Calculated properties

PBEsol predicts that intermetallic SrAu₃ (#166) has an E_form of -0.49 eV/atom.
LAK gives ordered Si₀.₅Sn₀.₃₇₅Ge₀.₁₂₅ (#215) an E_form of 0.18 eV/atom.
r²SCAN-L gives intermetallic V₄WRu (#65) (remark: doubtful: it includes the strain energy of another functional's geometry) an E_form of -0.23 eV/atom.
PET-OMat-S (machine-learned potential) predicts that intermetallic Hf₃PdNi₂Al₃ (#189) has an E_form of -0.66 eV/atom.
PET-OMat-S (machine-learned potential) predicts that Sc3RhNi2 (P4/mmm) has an E_form of -0.66 eV/atom.
r²SCAN+D3(BJ) predicts that Ti₃S₅Te (#157) has an E_form of -1.44 eV/atom.
r²SCAN+rVV10 predicts that CrInSe₃ (chromium indium selenide) (#36) has an E_form of -0.71 eV/atom.
PBEsol predicts that PtCoAl3 (P21/m) has an E_form of -0.71 eV/atom.
HSE06 gives Sc₈AsP₅S₂ (#71) (remark: doubtful: it includes the strain energy of another functional's geometry) an E_form of -1.83 eV/atom.
r2SCAN predicts that Zn₂AgF₅ (zinc silver fluoride) (#63) has an E_form of -2.20 eV/atom.
r²SCAN+D3(BJ) gives WSnS₃Se (#12) an E_form of -0.37 eV/atom.
r2SCAN gives wolframite-type scandium tantalate an E_form of -3.51 eV/atom.
MS-B86bl gives intermetallic AuAg₄ (#139) (remark: doubtful: it includes the strain energy of another functional's geometry) an E_form of -0.03 eV/atom.
MACE-MPA-0 (machine-learned potential) gives intermetallic La₄Ir₃RhAu₂ (#8) an E_form of -0.72 eV/atom.
MACE-MPA-0 (machine-learned potential) predicts that NaScP₂O₇ (sodium scandium diphosphate) (#5) has an E_form of -2.78 eV/atom.
r2SCAN predicts that Ni3Pd3InSn (Pm) has an E_form of -0.25 eV/atom.